{"formula": "WO3 in the amorphous state", "case": "reaction W-O + HF → W-F + H-O of one molecule with one W-O bond, at one 1.71 Å bond picked for a low transition state, with the attacked W bonded to 5 O, and the leaving O to 1 W", "xc": "r²SCAN on r²SCAN+rVV10 geometries", "remark": "the same calculation in r2SCAN+rVV10 missed its lab check on reaction energies; a learned potential made the glass; other bonds change too; its cells are open ones, with large voids; the search is unsure in glasses with a metal; the attacked bond doesn't fully break", "energy of reaction from the separated gas molecule and glass, negative when energetically favored [eV]": -1.32}